DFT results

- tetragonal Sr2PNbO6 (P4/mmm): SevenNet-l3i5 (machine-learned potential) formation energy from the elements -2.33 eV atom⁻¹
- tetragonal Ca2TeSe (P4/mmm): PBE+D3(BJ) formation energy from the elements -1.91 eV atom⁻¹
- LaScAl2O6 (R32), at 7.5 GPa: LAK conduction-band effective mass 2.09 m_e
- ThPtSn (F-43m): AM05 (remark: without LO-TO splitting) highest phonon wavenumber at q = 0 (without LO–TO splitting) 144 1/cm